First-principles data

formula	symmetry	case	functional	remark	result
NbSe5	Cmcm	sheet, 1 layer	r2SCAN+D3(BJ)	-	cleavage energy 0.32 J/m²
monoclinic Y2Ag2Ga3	C2/m, no. 12	-	SG4	-	mean atomic volume 19.6 Å3/atom
hexagonal V2Fe3Ge	P6_3/mmc, no. 194	-	BEEF-vdW	-	DOS within ~0.4 eV of EF 1.043 states/eV per atom; spin polarisation near the Fermi level 19.71 %; maximum atom-resolved spin moment 1.720 Bohr magnetons
CdNiF4	-	(010) film, about 10 Å thick ({110} on the underlying tetragonal axes)	HSE	-	maximum atom-resolved spin moment 1.795 Bohr magnetons
orthorhombic Y2IrNiAl	Imm2, no. 44	(100) face, 4.1-Å-thick slab	r²SCAN	doubtful	DOS within ~0.2 eV of EF 0.652 states/eV per atom
trigonal Bi2InSb3Te9	P3m1, no. 156	-	PBE0	-	calculated widest gap in the density of states around EF 0.953 eV; calculated HOMO-LUMO gap 0.953 eV
trigonal NiAl5	P-3m1, no. 164	(10-10) face, 7.3-Å-thick slab	GGA-PBEsol	-	workfunction 4.27 eV
monoclinic ordered Ge0.8Si0.2	C2/m, no. 12	(100) face, 17.2 Å thick hydrogen-passivated film	vdW-DF	-	valence band maximum below the vacuum level 4.58 eV
tetragonal Cu4Al	I4/m, no. 87	(101) face, 9.2-Å-thick slab	HSE	doubtful: it includes the strain energy of another functional's geometry	E_surf 1.59 J/m²
trigonal La3Rh9B2Sb	P-3m1, no. 164	-	GGA-PBEsol	-	DOS within ~0.4 eV of EF 0.681 states/eV per atom
hexagonal Ba2SrAu6	P6/mmm, no. 191	-	GGA-PBEsol	-	ΔHf -0.67 eV/atom
orthorhombic La2OSe2	Cmc2_1, no. 36	(110) face, 4.0-Å-thick slab	HSE	doubtful: it includes the strain energy of another functional's geometry	E_surf 0.62 J/m²
tetragonal LaZnGa3	I4mm, no. 107	Ge(Ga) (5-fold site), 1 out of 15	WC	doubtful: it includes the strain energy of another functional's geometry	substitution energy E_sub 0.29 eV
trigonal Ca6Sn2O	P-3m1, no. 164	(10-11) face, 12.3-Å-thick slab	HISS	-	calculated bandgap energy 0.00 eV
trigonal Ta2Mo	P-3m1, no. 164	-	MACE-MPA-0 (machine-learned potential)	-	elastic constant C44 83.06 GPa; νH 0.389; longitudinal sound velocity vl (polycrystalline) 4.681 km/s; aggregate shear-wave velocity VS 1.996 km/s; Debye characteristic temperature from elastic data 259.9 K
monoclinic Ti2NiAs	P2_1/m, no. 11	(010) face, 5.4-Å-thick slab	r²SCAN	-	DOS within ~0.2 eV of EF 1.215 states/eV per atom